Computed values

* Sr9Ca17ZnO27 (R3m), (10-14) surface: r²SCAN surface energy per unit area 1.2 J/m^2
* orthorhombic Sn$_8$CoLa$_4$ (Pmm2), (113) surface: r²SCAN surface energy per unit area 0.8 J/m^2